DFT results

Compound	Space group	Case	Functional	Remark	Result
AlPd3	I4/mcm, #140	Sn substitutional on Al, 1 in 8	DFT-HSE06	-	ΔE_sub 0.67 eV
Al2Pt7CaSr2	R-3m, #166	Cd substitutional on Al, 12.5% Cd	DFT-r2SCAN	-	near-Fermi-level density of states (DOS, window half-width ≈ 0.4 eV) 0.392 states/eV per atom
HfFeGe	I4/mmm	(100) surface, 5.6 Å film	mBEEF	-	magnetization M 0.42 μ_B/atom
Ca2BiAs	P4/mmm	(110) surface, 7.5 Å film	DFT-HSE06	-	work function Φ 3.93 eV
ZnCdMgSe3	Imm2, #44	(0 1 0) slab, 6.2 Å film	r2SCAN+D3(BJ)	-	ionization potential (IP) 5.86 eV
aureolin (CoK3N6O12)	-	neutral O interstitial, 44-atom cell, from the pure elements	DFT-HSE06	doubtful: it includes the strain energy of another functional's geometry	ΔE_f 0.31 eV
Ga2YSb	P4/mmm, #123	Bi substitutional on Sb, 1 in 8	DFT-HSE06	-	near-Fermi-level density of states (DOS, window half-width ≈ 0.4 eV) 0.304 states/eV per atom
CaAl2Se4	I422	(100) surface, 14.9 Å film	DFT-HSE06	-	computed E_g 3.69 eV